Computed values

Formula & Space group & System & Method & Remark & Result \\
\hline
shorted TiN/BaTiO$_{3}$/TiN ferroelectric capacitor (tetragonal P4mm film, all layers (001)-oriented) & - & 16 cation planes thick, ending in TiO2 below and BaO above, rock-salt TiN strained to fit the film, abrupt single-domain model, polarized toward the top interface, planes counted from the interface that the polarization points away from & r²SCAN+rVV10 & not checked against measurements; the electrode is strained by up to 6.1% & DOS(E$_{F}$) of cation plane 13 0.23 per eV per cation; DOS(E$_{F}$) of cation plane 14 0.0039 per eV per cation; DOS(E$_{F}$) of cation plane 15 0.47 per eV per cation; DOS(E$_{F}$) of cation plane 16 0.012 per eV per cation \\
beta-Si$_{3}$N$_{4}$ & - & O-C pair (O$_{N}$–C$_{Si}$), charge -2, C1 symmetry & PBEsol at r²SCAN's lattice & - & average distance between the defect O atom and 2 neighboring Si atoms 1.627 Å; average distance between the defect C atom and 2 neighboring N atoms 1.444 Å \\
CH3 adsorbed on Ru(0001), with a quarter layer of O in hcp hollows (2×2) & - & coverage 0.99 per nm², intact & r²SCAN+rVV10 & - & deformation energy of the surface 0.12 eV; molecular deformation energy on adsorption 0.55 eV; interaction energy of adsorbate and substrate frozen in their adsorbed geometries -2.69 eV; nonlocal dispersion component of E$_{ads}$ -0.24 eV; ΔZPE of adsorption 0.12 eV; highest adsorbate harmonic frequency 3052 1/cm \\
hydroxylated monoclinic HfO2(-111), with 2.3 terminal OH and 2.3 bridging OH per nm² & - & surface O atom (bonded to H and Hf, and to Hf of the adsorbate; donating an H bond to I; 0.1 Å above the adsorbate-free surface's top heavy atom) beside reacted HfI4 (split into HfI3 (on Hf and O) and I (on Hf)), coverage 0.76 per nm² & PBEsol ΔSCF on r²SCAN+rVV10 geometries & its lab check passed, but had no case like this; other products may be lower & O 1s XPS binding energy referred to the vacuum level of the surface before adsorption and calibrated to a single measured peak 536.54 eV; O 1s binding energy shift relative to the substrate peak 1.19 eV \\
RuAl & Pm-3m & Pd on Ru's site & r²SCAN & - & Bader charge on Pd -1.58 e; Pd magnetic moment 0.0 Bohr magnetons; relaxation volume 1.0 Å³; nearest Pd–Al separation 2.63 Å; nearest Pd–Ru separation 2.97 Å \\
isolated rhodium atom on a free-standing hexagonal BN monolayer with a single boron vacancy & - & where it lands & r²SCAN+rVV10 & this method missed its lab check & d$_{⊥}$ from the sheet mid-plane 1.24 Å \\
WSi$_{2}$ & - & surface step with line direction [1$\bar{1}$1] on the (110) plane, C11b structure, unreconstructed, one layer high, from the vicinal (3 2 -1) surface with terraces 9.8 Å wide, lowest-energy edge termination in PBEsol at midway chemical potentials, whose least coordinated atom is Si with 5 neighbours, stoichiometric & GGA-PBEsol & the same calculation in r2SCAN+rVV10 missed its lab check & energy to form one repeat length of step edge 438 meV; step line energy 97.0 meV/Å \\
amorphous In-Ga-Zn oxide (In:Ga:Zn = 2:1:1) & - & O atom (bonded to 2 In, 1 Ga and 1 Zn at 1.88 to 2.42 Å), defect-free, quenched sample 6 & r²SCAN with semicore states & such values missed their lab check; a learned potential made the glass & C_Q(¹⁷O) -1.46 MHz \\
bare Co(0001) & - & reaction Ru(tmm)(CO)3 → C7H5O3Ru* + H* (by C-H scission; Ru(tmm)(CO)3 = tricarbonyl(trimethylenemethane)ruthenium) at a full inhibitor layer of (dimethylamino)trimethylsilane (bound by SiMe3(NMe2) → SiC5H14N* + ½ H2; 2.0 per nm²), less one molecule per cell,, 1.47 nm² cell, gas at 10 Pa & transition-state theory on optB88-vdW//r²SCAN+rVV10 & not checked against measurements; an unconfirmed saddle; no path to this product was searched; with estimated vibrations & log10 of the reverse rate constant in s⁻¹ at 250 °C 9.1 \\
pristine monoclinic ZrO$_{2}$($\bar{1}$11) & - & surface O atom (bonded to O and 3 Zr; 2.4 Å below the adsorbate-free surface's top heavy atom) beside reacted XeF2 (split into Xe (on Zr) and 2 × F (on Zr)), coverage 0.75 per nm² & HSE06 ΔSCF on r²SCAN+rVV10 geometries & its lab check passed, but had no case like this; other products may be lower & O 1s XPS binding energy referred to the vacuum level of the surface before adsorption and calibrated to a single measured peak 537.17 eV; O 1s binding energy shift relative to the substrate peak 2.00 eV \\
single Ru dopant replacing a host atom 1.8 Å under the Cu(100) surface & - & - & rev-vdW-DF2 & this method missed its lab check on pure metals & energy to replace one copper atom with ruthenium using the elemental solids as reservoirs 1.05 eV; solute segregation energy (zero at the corresponding site 5.4 Å deep, negative where this site is more stable) 0.08 eV \\
fcc Rh & - & Au–vacancy pair moving on the Rh sublattice, path: the lowest for long-range travel & r²SCAN & - & migration barrier E$_{m}$ 1.91 eV \\
polar Pca2_1 Hf$_{0.5}$Zr$_{0.5}$O$_{2}$(001) slab between the (110) faces of two molybdenum electrodes shorted together & - & 8 cation planes thick, ordered alloy, bcc Mo strained to fit the film, abrupt single-domain model, polarization counted from cubic fluorite, with 1/6 O added for each outermost cation at its top interface & r²SCAN+rVV10 & not checked against measurements & interface-averaged electron Schottky barrier in the up-polarized state minus that in the down-polarized state 0.10 eV; net energy change on reversing the polarization from down to up -0.07 J/m^2; top-electrode voltage at which both polarization states are equally stable (to first order) 0.06 V \\
ionizing electron–B(NH$_{2}$) collision yielding NH$_{2}$⁺ + B + 2e in the gas phase & - & - & B2GP-PLYP-D3(BJ)//ωB97X-D3(BJ) & not checked against measurements & thermodynamic threshold (T = 0 K) 16.59 eV \\
gas-phase dissociative electron attachment e⁻ + SnMeBr2 → SnBr2⁻ + CH3 & - & - & B2GP-PLYP-D3(BJ)//ωB97X-D3(BJ) & not checked against measurements & thermodynamic threshold (T = 0 K) -0.77 eV \\
SiCl2F2 adsorbed on Si-terminated NiSi2(111) & - & - & RPBE//rev-vdW-DF2 & the same calculation in rev-vdW-DF2 missed its lab check & adsorption energy, with more negative values meaning stronger binding 0.17 eV; ΔE$_{form}$ (ref. HF(g), SiH$_{4}$(g), HCl(g), H$_{2}$(g)) -3.51 eV \\